First-principles data

Crystal; Symmetry; Theory; Result
NaHg2GaTe4; I-42m; mBJ; average electron effective mass 0.11 mₑ
Mg2SeTe; I-42d; GLLB-SC; calculated minimum direct energy gap 4.479 eV